| Compound | Space group | Case | Functional | Remark | Result |
|---|---|---|---|---|---|
| GeSi3O8 | Immm | at 4 GPa | PBE0@PBE | - | calculated smallest direct gap 6.851 eV |
| BeCdHgTe$_3$ | #156 | uniaxial ε_[1$\bar{1}$00] = +1.5%, ε$_⊥$ = 0 | RPBE | - | mean electron mass 0.07 electron masses |
| Pb$_2$SeSnTe$_2$ | #164 | +1.2% uniaxial strain parallel to [11$\bar{2}$0] | PBE0 | - | calculated band gap 1.03 eV |
| ordered CdS$_{0.5}$Se$_{0.5}$ | #115 | +1% uniaxial strain parallel to [100] | HSE06@PBE | - | calculated smallest direct gap 1.486 eV |
| Br$_2$Ni$_2$OS | #25 | under 4.5 GPa | DFT-LDA | - | net moment 0.05 μB per atom |
| Pt$_3$SbSnZn$_3$ | #25 | - | revPBE | doubtful: it includes the strain energy of another functional's geometry | energy of formation -0.22 eV per atom |
| CdSSe$_4$Zn$_4$ | #44 | - | GGA-PBEsol | without LO-TO splitting | top optical phonon 292 cm⁻¹ |
| AlGaPSb | #6 | - | HSE06@PBE | - | calculated smallest direct gap 0.798 eV |
| B$_2$FFeO$_4$ | #1 | - | PBE+U | - | lattice constant a 6.181 Å; lattice constant b 6.181 Å; lattice constant c 6.308 Å |
| Au3InSn4 | P-3m1 | -0.75% biaxial strain in the (11-20) plane | DFT-LDA | - | density of states within about 0.4 eV of the Fermi level 0.403 states/eV per atom; energy relative to the unstrained cell 0.498 meV/atom; mean in-plane stress, positive in tension -0.433 GPa |
| ZrSnTe4 | - | sheet | r²SCAN | - | work function 5.51 eV |
| AlCu | #166 | (0001) biaxial strain, ε = -3% | GGA-PBEsol | - | density of states within about 0.2 eV of the Fermi level 0.323 states/eV per atom; mean Fermi velocity 8.443 10⁵ m/s; energy relative to the unstrained cell 20.52 meV/atom; mean in-plane stress, positive in tension -8.566 GPa |
| Cr2WHfN4 | P3m1 | -1% biaxial strain in the (0001) plane | GGA-PBEsol | doubtful | density of states within about 0.4 eV of the Fermi level 0.505 states/eV per atom; energy relative to the unstrained cell 4.197 meV/atom; mean in-plane stress, positive in tension -7.070 GPa |
| Mo$_2$N$_3$Zr | #164 | (0001) biaxial strain, ε = -1% | GGA-PBE | - | lattice constant a 2.968 Å; lattice constant c 16.69 Å; density 8.478 g/cm³; mean distance to the nearest neighbour 2.169 Å; shortest distance from N to its first shell of neighbours 2.119 Å; longest distance from N to its first shell of neighbours 2.332 Å |
| C$_8$Ta$_3$Ti$_4$V | #12 | - | r²SCAN | - | volume 10.4 Å³ per atom |
| Na5CrF8 | R-3m | - | r²SCAN | - | net moment 0.21 μB per atom |